Simulation summary

NiCoSi<sub>4</sub> [I4<sub>1</sub>/amd, no. 141], +1.6% uniaxial strain parallel to [110] by MACE-MPA-0 (machine-learned potential) → E(ε) − E(0) 1.981 meV/atom, uniaxial stress (+ tensile, − compressive) 3.013 GPa
PdAuBi8 [C222], -3% biaxial strain in the (100) plane, other dimensions held by r2SCAN meta-GGA → average nearest-neighbor distance 2.909 Å, shortest center-to-vertex distance in the Au coordination polyhedron 2.960 Å, maximum distance from Au to its first-shell neighbors 3.027 Å
ordered Ge<sub>0.25</sub>Sn<sub>0.75</sub>S<sub>1.25</sub>Se<sub>0.75</sub> [Pm, no. 6], (001) plane strained biaxially by +1.6% by DFT-LDA (remark: doubtful: the gap is so narrow that the bands may be inverted) → m<sub>e</sub>* 0.11 mₑ
Hg<sub>2</sub>Sb<sub>2</sub>Te<sub>5</sub> [P-3m1, no. 164], (0001) plane strained biaxially by -1% by PBE+D3(BJ) → calculated E<sub>gap</sub> 0.0 eV
Mn<sub>3</sub>RbF<sub>10</sub> [Pmma, no. 51] by PBE+U → largest atomic spin magnetic moment 4.130 μ_B
NbFeSe<sub>4</sub> [P-6m2, no. 187], (0001) plane strained biaxially by +1.2% by r2SCAN meta-GGA → magnetic moment per atom 0.3 μ_B/atom
ordered NbWS<sub>2</sub>Te<sub>1.5</sub>Se<sub>0.5</sub>, two-dimensional crystal by r2SCAN meta-GGA → D(E) averaged from about 0.2 eV below to about 0.2 eV above E<sub>F</sub> 0.589 states/eV per atom
Pt4Co2Ge3 [Amm2], +1% biaxial strain in the (001) plane by DFT (PBE) → average volume per atom 15 Å³ per atom